HSE06 with spin-orbit coupling where it matters, at 300 K run on orthorhombic GaIn3N4 in Pmn21, carriers: electrons finished: n-type DOS effective mass m_d* at the HSE06 level = 0.10 m0
HSE06 with spin-orbit coupling where it matters, at 300 K run on In4GaN5 in P21, carriers: electrons finished: n-type DOS effective mass m_d* at the HSE06 level = 0.09 m0
HSE06 with spin-orbit coupling where it matters, at 300 K run on triclinic BiIn4O16Sb3 in P-1, carriers: electrons finished: n-type DOS effective mass m_d* at the HSE06 level = 0.26 m0
HSE06 with spin-orbit coupling where it matters, at 300 K run on InSbO4 in I41md finished: n-type DOS effective mass m_d* at the HSE06 level = 0.25 m0
HSE06 with spin-orbit coupling where it matters, at 300 K run on tetragonal GeIn2MgN4 in I-42m finished: n-type DOS effective mass m_d* at the HSE06 level = 0.17 m0
HSE06 with spin-orbit coupling where it matters, at 300 K run on Cd6OS5 in P-4m2 finished: n-type DOS effective mass m_d* at the HSE06 level = 0.17 m0
HSE06 with spin-orbit coupling where it matters, at 300 K run on TlInO2(OH)2 in Pm finished: n-type DOS effective mass m_d* at the HSE06 level = 0.24 m0